Computed values

We ran DFT (r2SCAN) on BaPt2Ge2 in C2/c and found that its free-carrier plasma frequency is 2.82 eV, its v_F,rms is 4.63 ×10⁵ m/s, its product of resistivity and mean free path is 30.0 ×10⁻¹⁶ Ω m², its plasma frequency along the direction where it is lowest is 2.46 eV, its largest intraband plasma frequency is 3.04 eV and its ρλ along the most favorable axis is 26.6 ×10⁻¹⁶ Ω m².